{"formula": "CuSnBi", "sg": "P63mc", "xc": "PET-MAD-S 1.6 (machine-learned potential)", "lowest optical phonon at the zone centre (negative if imaginary) [cm⁻¹]": 30.63}
{"formula": "C1 Ca1 F1 O3 Rb1", "sg": "P-6m2, hexagonal", "xc": "DFT (PBEsol)", "lowest optical phonon at the zone centre (negative if imaginary) [cm⁻¹]": 29.84, "mean electronic relative permittivity": 2.535, "long-wavelength refractive index (mean over directions)": 1.592, "birefringence (extraordinary less ordinary index)": -0.126}
{"formula": "AlB3N3Sb", "sg": "Cm", "xc": "PET-OMat-S (machine-learned potential)", "lowest optical phonon at the zone centre (negative if imaginary) [cm⁻¹]": -77.86}
{"formula": "Au1 Cu1 Hf1 In1", "sg": "F-43m, cubic", "xc": "DFT-LDA", "lowest optical phonon at the zone centre (negative if imaginary) [cm⁻¹]": 108.3}
{"formula": "Ga2Te5", "sg": "I4/m", "case": "-2.4% uniaxial strain along [001]", "xc": "r2SCAN meta-GGA", "lowest optical phonon at the zone centre (negative if imaginary) [cm⁻¹]": 67.12, "mean electronic relative permittivity": 12.16, "long-wavelength refractive index (mean over directions)": 3.487}
{"formula": "LiSrAs", "sg": "P4/nmm", "xc": "GAM", "lowest optical phonon at the zone centre (negative if imaginary) [cm⁻¹]": 81.38}
{"formula": "N4 Si1 Sn1 Zn2", "sg": "Pm, monoclinic", "xc": "DFT (PBEsol)", "lowest optical phonon at the zone centre (negative if imaginary) [cm⁻¹]": 99.42}
{"formula": "Al2 Sc3 Zn1", "sg": "P4/mmm, tetragonal", "case": "(110) biaxial strain, ε = -1.5%", "xc": "HSE06 hybrid DFT", "lowest optical phonon at the zone centre (negative if imaginary) [cm⁻¹]": 124.5}
{"formula": "dihafnium nitride (Hf2N)", "sg": "P-3m1, trigonal", "xc": "DFT (PBEsol)", "lowest optical phonon at the zone centre (negative if imaginary) [cm⁻¹]": 114.2}
{"formula": "Bi1 In2 Ni4 Sb1 Ti4", "sg": "I-4, tetragonal", "case": "(001) biaxial strain, ε = -1%", "xc": "HSE06 hybrid DFT", "lowest optical phonon at the zone centre (negative if imaginary) [cm⁻¹]": 93.33}
{"formula": "As1 Ga1 S4", "sg": "I-4, tetragonal", "case": "P = 3 GPa", "xc": "DFT (PBEsol)", "lowest optical phonon at the zone centre (negative if imaginary) [cm⁻¹]": 88.00, "mean electronic relative permittivity": 7.875, "long-wavelength refractive index (mean over directions)": 2.806, "birefringence (extraordinary less ordinary index)": 0.147}
{"formula": "Cd1 S4 Se2 Zn5", "sg": "P3m1, trigonal", "xc": "HSE06 hybrid DFT", "lowest optical phonon at the zone centre (negative if imaginary) [cm⁻¹]": 31.18}
{"formula": "Ba1 Ca1 Ga2 Zn2", "sg": "P-3m1, trigonal", "xc": "HSE06 hybrid DFT", "lowest optical phonon at the zone centre (negative if imaginary) [cm⁻¹]": 59.00}
{"formula": "4H-metallic silver", "sg": "P6_3/mmc, hexagonal", "case": "(0001) biaxial strain, ε = -2%", "xc": "PET-OMAD-S (machine-learned potential)", "lowest optical phonon at the zone centre (negative if imaginary) [cm⁻¹]": 54.05}
{"formula": "ordered Si0.5Ge0.5Cl2", "sg": "Pmn2_1, orthorhombic", "case": "(100) biaxial strain, ε = +2%", "xc": "DFT-LDA", "lowest optical phonon at the zone centre (negative if imaginary) [cm⁻¹]": 14.79}
{"formula": "Mo1 Pt2", "sg": "Immm, orthorhombic", "xc": "DFT-LDA", "lowest optical phonon at the zone centre (negative if imaginary) [cm⁻¹]": 110.0}
{"formula": "Hf1 In2 Zn1", "sg": "I-4m2, tetragonal", "xc": "r2SCAN meta-GGA", "lowest optical phonon at the zone centre (negative if imaginary) [cm⁻¹]": 52.20}
{"formula": "Al1 As1 Se1 Si1", "sg": "P3m1, trigonal", "case": "+1% uniaxial strain parallel to [11-20]", "xc": "PET-MAD-S 1.6+D3(BJ) (machine-learned potential)", "lowest optical phonon at the zone centre (negative if imaginary) [cm⁻¹]": 71.02}
{"formula": "Rb1 Se1 Te1 Y1", "sg": "R3m, rhombohedral", "xc": "DFT (PBEsol)", "lowest optical phonon at the zone centre (negative if imaginary) [cm⁻¹]": 68.50, "mean electronic relative permittivity": 6.389, "mean lattice thermal conductivity at 300 K [W/(m K)]": 2.340, "lattice thermal conductivity across the c axis at 300 K [W/(m K)]": 2.695, "lattice thermal conductivity along the c axis at 300 K [W/(m K)]": 1.630, "mean lattice thermal conductivity at 300 K with a single isotope of each element [W/(m K)]": 2.362}
{"formula": "SiGe", "sg": "Amm2", "xc": "HSE06 hybrid DFT", "lowest optical phonon at the zone centre (negative if imaginary) [cm⁻¹]": 76.43}
{"formula": "F6 Li1 Ti1 Tl1", "sg": "P312, trigonal", "xc": "HSE06 hybrid DFT", "lowest optical phonon at the zone centre (negative if imaginary) [cm⁻¹]": 45.81}
{"formula": "Bi1 Mg4 P2 Rb1", "sg": "P4/mmm, tetragonal", "xc": "PET-OMat-S (machine-learned potential)", "lowest optical phonon at the zone centre (negative if imaginary) [cm⁻¹]": 19.10}
{"formula": "O6 Sn1 Ti2", "sg": "Ima2, orthorhombic", "xc": "r2SCAN meta-GGA", "lowest optical phonon at the zone centre (negative if imaginary) [cm⁻¹]": -39.49}
{"formula": "vanadium diboride (VB2)", "sg": "R-3m, rhombohedral", "case": "lattice fixed to that of WB2", "xc": "PET-OMAD-S (machine-learned potential)", "lowest optical phonon at the zone centre (negative if imaginary) [cm⁻¹]": 253.8}
{"formula": "Al7P2As3Sb2", "sg": "R3m", "case": "+3% biaxial strain in the (10-10) plane", "xc": "PET-MAD-S 1.6 (machine-learned potential)", "lowest optical phonon at the zone centre (negative if imaginary) [cm⁻¹]": 36.60}
{"formula": "Ag3 Cu1 Ti2", "sg": "P-6m2, hexagonal", "case": "(11-20) biaxial strain, ε = +1.5%", "xc": "SevenNet-l3i5 (machine-learned potential)", "lowest optical phonon at the zone centre (negative if imaginary) [cm⁻¹]": -44.59}
{"formula": "Cd1 Li1 P1 Te4", "sg": "I-4, tetragonal", "xc": "PET-OMat-S (machine-learned potential)", "lowest optical phonon at the zone centre (negative if imaginary) [cm⁻¹]": 20.00}
{"formula": "HfAuAgZn", "sg": "F-43m", "xc": "r2SCAN meta-GGA", "lowest optical phonon at the zone centre (negative if imaginary) [cm⁻¹]": 99.61}
{"formula": "K1 O2 Sc1", "sg": "P6_3/mmc, hexagonal", "xc": "r2SCAN meta-GGA", "lowest optical phonon at the zone centre (negative if imaginary) [cm⁻¹]": 76.83, "mean electronic relative permittivity": 3.611, "long-wavelength refractive index (mean over directions)": 1.900, "birefringence (extraordinary less ordinary index)": -0.163}
{"formula": "Bi1 S4 Tl3", "sg": "I4/mmm, tetragonal", "xc": "HSE06 hybrid DFT", "lowest optical phonon at the zone centre (negative if imaginary) [cm⁻¹]": -111.8}
{"formula": "Ge1 Si1 Sn1", "sg": "P-3m1, trigonal", "case": "[11-20], [1-100] shear strain component = +1.8%", "xc": "HSE06 hybrid DFT", "lowest optical phonon at the zone centre (negative if imaginary) [cm⁻¹]": 44.69}
{"formula": "As1 Ba2 P1 Zr2", "sg": "Imma, orthorhombic", "xc": "r2SCAN meta-GGA", "lowest optical phonon at the zone centre (negative if imaginary) [cm⁻¹]": 55.58}